According to DFT-r2SCAN, MoSnSr2O6 in #14 has a volume of 13.1 Å³/atom. At the DFT-r2SCAN level, Zn7Au6 in #166 shows an interband ε2 (3 eV) of 11 and an interband ε2 (5 eV) of 4.1.